Calculated properties

At the r2SCAN+rVV10 level, a surface O atom (bonded to 3 Zr, and to Zr of the adsorbate; 1.0 Å below the adsorbate-free surface's top heavy atom) beside the adsorbed product of the step O-Zr(NEtMe)3* + H2O → O-Zr(NEtMe)2(OH)* + HNEtMe (earlier: Zr(NEtMe)4 binds at O-H and loses NEtMe as HNEtMe) on OH-terminated m-ZrO2(-111) (4.5 bridging OH nm⁻²) (coverage 0.75 per nm²) (remark: the product may have lower forms) shows a smallest bond length d(O–Zr) of 2.20 Å, a distance from O to its farthest bonded Zr neighbor of 2.30 Å and a bond length between surface O and adsorbate Zr of 2.20 Å.